DFT results

[DFT-PBEsol] triclinic Cd₂Mg₂Se₃S (space group No. 1) (remark: doubtful: it relaxed to a cell whose proportions differ from the given one's by over 8%): hole conductivity effective mass (directional harmonic mean) = 0.583 m_0
[DFT (r2SCAN)] monoclinic NbAg₃S₂TeSe (space group No. 8), (001) biaxial strain, ε = -2%: cell length a = 8.245 Å, b lattice parameter = 8.857 Å, c lattice constant = 6.222 Å, ρ = 5.031 g/cm3, mean nearest-neighbor separation = 2.466 Å, shortest Te nearest-neighbour distance = 2.731 Å
[DFT-PBEsol] trigonal WSi₂C₃ (space group No. 156): DOS within ~0.2 eV of E_F = 0.267 states/eV per atom, polycrystalline shear modulus in the Voigt-Reuss-Hill approximation = 134.1 GPa, VRH-averaged elastic modulus E = 337.2 GPa, C11 = 453.3 GPa, C12 = 124.4 GPa, C13 = 109.3 GPa
[DFT-PBEsol] rhombohedral AgLi₃Cl₄ (space group No. 160), (0001) biaxial strain, ε = -1% (remark: without LO-TO splitting): highest Γ-point phonon frequency = 414 cm^-1
[DFT-PBEsol] triclinic AlAg₂AsS₄ (space group No. 1), +2.4% (001) biaxial strain, out-of-plane dimension fixed: mean nearest-neighbor separation = 2.336 Å, shortest S nearest-neighbour distance = 2.212 Å, largest S–ligand distance in the first coordination shell = 2.801 Å
[MACE-MPA-0 (machine-learned potential)] monoclinic RuNaO₃ (space group No. 11): polycrystalline shear modulus in the Voigt-Reuss-Hill approximation = 21.55 GPa, VRH-averaged elastic modulus E = 58.05 GPa, Hill-averaged Poisson ratio = 0.347, longitudinal wave velocity of the polycrystalline aggregate = 4.509 km s⁻¹, transverse sound velocity v_t of the polycrystalline aggregate = 2.182 km s⁻¹, θ_D^el = 313.5 K
[DFT (r2SCAN)] tetragonal Ga₂SbSe₄ (space group No. 87), in the Ga₂SbS₄ lattice: lowest zone-centre optic mode frequency (negative when imaginary) = -39.47 cm^-1
[BEEF-vdW] tetragonal Pt₃CaB (space group No. 99): formation energy per atom = -0.69 eV per atom